First-principles data

crystal; space group; case; functional; remark; result
tetragonal CSn2Y4; I4/mmm; neutral C vacancy, supercell size: 35 atoms; DFT (PBEsol); doubtful; "net spin moment of the cell 0.458 μB; largest spin moment on one atom 0.027 μB"
rhombohedral Cl6MnNa2Pb; R3; neutral Na vacancy (site 1 of 2), supercell size: 30 atoms; MGGAC; -; "net spin moment of the cell 14 μB; largest spin moment on one atom 4.602 μB"
KNaPb2Br6; R3; Al substituting for Pb (site 1 of 2), 1 in 6; DFT (PBEsol); doubtful: the moment doesn't fit the electron count, so bands are partly filled on this k-mesh; "net spin moment of the cell 0.778 μB; largest spin moment on one atom 0.231 μB"
monoclinic SiTe2; C2/c; Si-site Nb, 1 out of 12; r2SCAN meta-GGA; -; "net spin moment of the cell 1 μB; largest spin moment on one atom 0.760 μB"
hexagonal CuLaNi4; P-6m2; Cu-site Ag, 1 out of 6; DFT (PBEsol); doubtful: two programs disagree under PBEsol; net spin moment of the cell 3.354 μB
orthorhombic Cd3MgTe4; Pmm2; Cd-site Ga (site 1 of 2), 1 out of 12; SOGGA11; doubtful: the moment doesn't fit the electron count, so bands are partly filled on this k-mesh; "net spin moment of the cell 0.500 μB; largest spin moment on one atom 0.108 μB"
rhombohedral Ba2SeTe; R-3m; Te-site Bi, 1 out of 7; r²SCAN+D3(BJ)-ATM; -; "net spin moment of the cell 1 μB; largest spin moment on one atom 0.562 μB"
orthorhombic Br3KSr; Cmcm; Br-site Se (next to 2 K and 2 Sr), 1 out of 18; PBEsol+D3(BJ); -; "net spin moment of the cell 1 μB; largest spin moment on one atom 0.354 μB"
P2WO8; C2/m; Si substituting for P (site 2 of 2), 1 in 8; rVV10; doubtful: the cell isn't fully relaxed; "net spin moment of the cell 1 μB; largest spin moment on one atom 0.274 μB"
monoclinic HfS3; P2_1/m; Hf-site Na, 1 out of 8; LAK; -; "net spin moment of the cell 1 μB; largest spin moment on one atom 0.179 μB"
SnGeSi2O8; P2; Fe substituting for Sn, 1 in 4; r2SCAN meta-GGA; -; "net spin moment of the cell 4 μB; largest spin moment on one atom 3.241 μB"
monoclinic CdMgO3Zn; C2/m; Mg-site Ag, 1 out of 6; vdW-DF-C09; -; "net spin moment of the cell 1 μB; largest spin moment on one atom 0.375 μB"